Crystal  Symmetry  Functional  Cell volume per atom [Å³/atom]
BaNpTaO6  P-31c  r²SCAN  17